First-principles data

Calculations on Fddd BaAu2P4(011) on Fd-3m Si(111) with r²SCAN+rVV10 yield a minimum interfacial distance of 2.23 Å.

Calculations on an a-Al0.6B0.4O1.5/Si stack with dielectric-dependent PBE0 (remark: a learned potential made the glass; this method failed its lab check) yield a calculated Eg (insulator) of 8.324 eV.

Calculations on P63/mmc Tc(10-10) on C2/c LiTa3O8(010) with r²SCAN+rVV10 with HSE06 band edges (remark: this method failed a lab check: a barrier's change between two metals on one substrate) yield a φBn of 1.24 eV and a φBp of 3.67 eV.

With r²SCAN+rVV10 with HSE06 band edges, we obtain for P42/mnm GeO2(100) on R-3 ZnPtF6(11-20) a ΔEv (film relative to the substrate) of 0.50 eV and a ΔEc (film relative to the substrate) of -0.02 eV.